CeNa3Pu2S6 (space group C2/m) by r²SCAN => on-site magnetic moment m_Ce 1.01 μ_B, on-site magnetic moment m_Pu 4.73 μ_B
Ni5RuZn4 (space group P4/mmm) by r²SCAN => on-site magnetic moment m_Ru 0.31 μ_B
CsMn2SnCl8 (space group P-3) by r2SCAN+U+rVV10 => on-site magnetic moment m_Mn 4.23 μ_B, on-site magnetic moment m_Sn -0.23 μ_B
Mg2Na3NpO6 (space group C2/m) by r²SCAN => on-site magnetic moment m_Np 1.83 μ_B
Cr2MoPt9 (space group P4/mmm) by r²SCAN => on-site magnetic moment m_Mo 0.78 μ_B, on-site magnetic moment m_Cr 3.24 μ_B
CrF6Tc (space group C2/m) by r2SCAN+U => on-site magnetic moment m_Cr 2.51 μ_B, on-site magnetic moment m_Tc -1.26 μ_B
Na2Cr2AsS6 (space group C2/m) by r²SCAN => on-site magnetic moment m_Cr 2.65 μ_B, on-site magnetic moment m_As -0.05 μ_B
Br6Na2NpTl (space group R3) by r2SCAN+U => on-site magnetic moment m_Np 3.78 μ_B
Ca2InRhSr (space group P4/mmm) by r²SCAN => on-site magnetic moment m_Sr 0.14 μ_B, on-site magnetic moment m_Rh 0.13 μ_B
Cl5FRb2U (space group Cm) by r2SCAN+U => on-site magnetic moment m_U 1.61 μ_B
Mn2Ni4Zn3 (space group P-3m1) by r²SCAN => on-site magnetic moment m_Mn 3.62 μ_B
CrMnIrGa (space group F-43m) by r²SCAN => on-site magnetic moment m_Cr -2.86 μ_B, on-site magnetic moment m_Mn 3.70 μ_B, on-site magnetic moment m_Ir 0.26 μ_B, on-site magnetic moment m_Ga 0.03 μ_B
chromium(II) fluoride (CrF2) (space group P2_1/c) by r2SCAN+U => on-site magnetic moment m_Cr 3.12 μ_B; vs expt.: ordered moment 3.96 μB (distorted rutile, for Cr)
MnSe4Zr (space group C2/m) by r2SCAN+rVV10 => on-site magnetic moment m_Mn 3.36 μ_B
AlNi2Y5 (space group I4/mcm) by r²SCAN => on-site magnetic moment m_Al 0.04 μ_B
C4H10Cl2N2NiO2 (space group P2_1/c) by r2SCAN+rVV10 => on-site magnetic moment m_Ni 1.65 μ_B, on-site magnetic moment m_Cl 0.05 μ_B